{"formula": "TiAlCo2", "sg": "P4/mmm", "xc": "r²SCAN", "remark": "doubtful", "energy of mixing from TiCo and AlCo in the Pm-3m structure [meV/atom]": -46.40}
{"formula": "TiAl3Co4", "sg": "Im-3m", "xc": "r²SCAN", "remark": "doubtful: a missing or small moment may come from starting with too little spin, or none", "energy of mixing from TiCo and AlCo in the Pm-3m structure [meV/atom]": -1.263}